With r2SCAN+rVV10, we obtain for a neutral P atom on C's site in unterminated diamond(001) surface in its 2×1 reconstruction (lateral cell area of 1.01 nm²) (remark: a carrier lies partly on the slab's underside; the reference's carrier lies at the surface, so it depends on that one's depth) a mean P–host bond length in the third atomic layer (between the dimer rows) of 1.73 Å, an average length of the P–host bonds in the fourth atomic layer, in the trough between dimer rows of 1.73 Å and a mean P-host bond distance (P in the 6th atomic layer) of 1.69 Å.